Computed values

formula  space group  functional  result
triclinic Cs2ZnP2Se6  P-1  r2SCAN+rVV10 shifted to the HSE06 gap  n(0) 2.29; optical dielectric constant 5.24; refractive index at a wavelength of 589 nm 2.43; long-wavelength birefringence 0.210; birefringence at 589 nm 0.247; reciprocal dispersive power 12
LiCeOTe  P4/nmm  r2SCAN shifted to the HSE06 gap  n(0) 2.20; optical dielectric constant 4.83; refractive index at a wavelength of 589 nm 2.27; long-wavelength birefringence 0.067; birefringence at 589 nm 0.077; reciprocal dispersive power 23
monoclinic Sr3CrTi2O9  C2/m  r2SCAN+U shifted to the HSE06 gap  n(0) 2.26; optical dielectric constant 5.10; refractive index at a wavelength of 589 nm 2.38; long-wavelength birefringence 0.113; birefringence at 589 nm 0.195; photon energy at which the direct absorption coefficient reaches 1 μm⁻¹ 2.58 eV
monoclinic K4Ba3PaO8  C2/m  r2SCAN shifted to the HSE06 gap  n(0) 2.11; optical dielectric constant 4.47; long-wavelength birefringence 0.790; birefringence at 589 nm 0.618; photon energy at which the direct absorption coefficient reaches 1 μm⁻¹ 1.30 eV; calculated onset energy in excess of the band gap Eg 0.05 eV
monoclinic Sr3Sn2As4  P2_1/c  r2SCAN+rVV10 shifted to the HSE06 gap  n(0) 3.15; optical dielectric constant 9.91; refractive index at a wavelength of 589 nm 3.94; long-wavelength birefringence 0.154; birefringence at 589 nm 0.467; photon energy at which the direct absorption coefficient reaches 1 μm⁻¹ 1.67 eV
MgCdZn2Te4  I-42m  r2SCAN+rVV10 shifted to the HSE06 gap  n(0) 2.59; optical dielectric constant 6.73; refractive index at a wavelength of 589 nm 2.86; long-wavelength birefringence 0.002; birefringence at 589 nm 0.011; photon energy at which the direct absorption coefficient reaches 1 μm⁻¹ 2.29 eV
Rb3ErSc2Se6  C2/m  r2SCAN+rVV10 shifted to the HSE06 gap  n(0) 2.35; optical dielectric constant 5.51; refractive index at a wavelength of 589 nm 2.53; long-wavelength birefringence 0.135; birefringence at 589 nm 0.203; photon energy at which the direct absorption coefficient reaches 1 μm⁻¹ 3.18 eV
monoclinic Na3Pr2HoSe6  C2/m  r2SCAN+rVV10 shifted to the HSE06 gap  n(0) 2.39; optical dielectric constant 5.70; refractive index at a wavelength of 589 nm 2.56; long-wavelength birefringence 0.138; birefringence at 589 nm 0.188; photon energy at which the direct absorption coefficient reaches 1 μm⁻¹ 3.32 eV
rhombohedral NaCeSeS  R3m  r2SCAN+rVV10 shifted to the HSE06 gap  n(0) 2.13; optical dielectric constant 4.54; refractive index at a wavelength of 589 nm 2.21; long-wavelength birefringence 0.115; birefringence at 589 nm 0.139; reciprocal dispersive power 18
C15H12CrN2O2S2  P-1  r2SCAN+rVV10 shifted to the HSE06 gap  n(0) 1.95; optical dielectric constant 3.82; refractive index at a wavelength of 589 nm 2.04; long-wavelength birefringence 0.287; birefringence at 589 nm 0.337; reciprocal dispersive power 14
trigonal RbIrPoO6  P312  r2SCAN shifted to the HSE06 gap  n(0) 3.39; optical dielectric constant 11.5; refractive index at a wavelength of 589 nm 2.02; long-wavelength birefringence 1.764; birefringence at 589 nm 0.714; photon energy at which the direct absorption coefficient reaches 1 μm⁻¹ 0.91 eV
orthorhombic trichloromethane (CHCl3)  Pnma  r2SCAN+rVV10 shifted to the HSE06 gap  n(0) 1.70; optical dielectric constant 2.88; refractive index at a wavelength of 589 nm 1.72; long-wavelength birefringence 0.149; birefringence at 589 nm 0.158; reciprocal dispersive power 52